Simulation summary

HISS predicts that N on O's site in amorphous In-Ga oxide (In:Ga = 1:5) (remark: a learned potential made the glass; not checked against measurements, and a related check on crystals missed; a single hole may be bound too weakly) has a σ[ε(+1/0)], site-to-site of 0.52 eV, a σ[ε(0/-1)], site-to-site of 0.48 eV, a σ[ε(+1/0) − E$_V$] over sites of 0.48 eV and a σ[ε(0/-1) − E$_V$] over sites of 0.45 eV.